r2SCAN predicts that La2Cu2Ga in Cmmm has a lightness (L*) of 81, a CIE a* of -3, a CIELAB yellow-blue coordinate b* of 3 and a C*_ab of 4.

r2SCAN gives NbNiRhZn in #119 a lightness (L*) of 80, a CIE a* of -2, a CIELAB yellow-blue coordinate b* of 2 and a C*_ab of 3.

r2SCAN predicts that Ba2CmReO6 in Fm-3m has a lightness (L*) of 47, a CIE a* of -1, a CIELAB yellow-blue coordinate b* of -2 and a C*_ab of 3.

r2SCAN predicts that Mg6RhPd in #139 has a lightness (L*) of 83, a CIE a* of 1, a CIELAB yellow-blue coordinate b* of -5 and a C*_ab of 5.

r2SCAN gives Y4Rh2IrCu in #123 a lightness (L*) of 72, a CIE a* of 9, a CIELAB yellow-blue coordinate b* of 6 and a C*_ab of 11.

r2SCAN gives LaRuIrB2 in #119 a lightness (L*) of 70, a CIE a* of 0.00, a CIELAB yellow-blue coordinate b* of 0.00 and a C*_ab of 0.00.

r2SCAN+rVV10 predicts that La2U2Se9 in #51 has a lightness (L*) of 62, a CIE a* of 5, a CIELAB yellow-blue coordinate b* of 0.00 and a C*_ab of 5.

r2SCAN+rVV10 gives SnNb4Se8 in #12 a lightness (L*) of 70, a CIE a* of -1, a CIELAB yellow-blue coordinate b* of -4 and a C*_ab of 4.